Simulation summary

formula, space group, experiment, theory, result
Br1 Cl1 H2 O2 Pb1 Sr1, Cm, -, MACE-MPA-0+D3(BJ) (machine-learned potential), shear modulus (Hill average) 8.37 GPa; Young's modulus (Hill average) 23.11 GPa; highest zone-centre vibration of the computed cell 3668 cm⁻¹; energy of mixing from SrH2PbO2Br2 and SrH2PbO2Cl2 in the Cm structure 4.496 meV/atom; Poisson's ratio (Hill average) 0.380; longitudinal speed of sound in a polycrystal 2.942 km/s
WMoPt2, P4/mmm, -, PET-OMAD-S (machine-learned potential), shear modulus (Hill average) 154.6 GPa; Young's modulus (Hill average) 394.6 GPa; energy relative to the Pmm2 structure 47.78 meV/atom; Poisson's ratio (Hill average) 0.276; longitudinal speed of sound in a polycrystal 5.184 km/s; transverse speed of sound in a polycrystal 2.882 km/s
At4 Au1 In1, I-4, -, PET-MAD-S 1.6 (machine-learned potential), shear modulus (Hill average) 3.92 GPa; Young's modulus (Hill average) 10.41 GPa; elastic constant C11 13.16 GPa; elastic constant C12 6.02 GPa; elastic constant C13 10.19 GPa; elastic constant C33 15.21 GPa
Co1 Fe2 Sn1, F-43m, -, PET-OMat-S (machine-learned potential), shear modulus (Hill average) 66.90 GPa; Young's modulus (Hill average) 173.6 GPa; elastic constant C11 189.9 GPa; elastic constant C12 119.0 GPa; elastic constant C44 102.2 GPa; Poisson's ratio (Hill average) 0.297
TiTaSi2, P2/m, -, PET-OMat-S (machine-learned potential), shear modulus (Hill average) 22.16 GPa; Young's modulus (Hill average) 63.16 GPa; Poisson's ratio (Hill average) 0.425; longitudinal speed of sound in a polycrystal 4.732 km/s; transverse speed of sound in a polycrystal 1.711 km/s; elastic Debye temperature 231.4 K
rock-salt BaO, Fm-3m, "shear modulus 36.7 GPa (rock salt, 280 K, adiabatic, Hill average of single-crystal constants, ultrasonic pulse), C11 121 GPa (rocksalt), C12 48.1 GPa (single crystal, 293 K, ultrasonic), C44 34.4 GPa (rocksalt)", GGA-PBEsol, shear modulus (Hill average) 37.63 GPa; Young's modulus (Hill average) 97.27 GPa; elastic constant C11 136.1 GPa; elastic constant C12 49.07 GPa; elastic constant C44 34.16 GPa
Cu2 Ge1 S3, Cmc21, "Cu2 Ge1 S3 (high-temperature cubic, F-43m): longitudinal speed of sound 5.66 km/s (polycrystal, ultrasonic)", GGA-PBEsol, shear modulus (Hill average) 36.45 GPa; Young's modulus (Hill average) 95.77 GPa; Poisson's ratio (Hill average) 0.314; longitudinal speed of sound in a polycrystal 5.419 km/s; transverse speed of sound in a polycrystal 2.824 km/s
Ag2 Hf1 Zr3, P4mm, -, PET-OMAD-S (machine-learned potential), shear modulus (Hill average) 34.79 GPa; Young's modulus (Hill average) 93.70 GPa; elastic constant C11 140.8 GPa; elastic constant C12 61.19 GPa; elastic constant C13 97.93 GPa; elastic constant C33 129.1 GPa